Simulation summary

HSE06 run on Hg2Mg4S2Te3Se (Cm) finished: average distance from Hg to its 4 nearest neighbors = 2.747 Å
HSE06 run on ordered Mg0.25Cd0.25Zn0.25Hg0.25Se (Pmm2), m/n superlattice, m = 1, n = 1 finished: average distance from Hg to its 4 nearest neighbors = 2.663 Å
r2SCAN run on Hg3S2Se (Cc) finished: average distance from Hg to its 4 nearest neighbors = 2.608 Å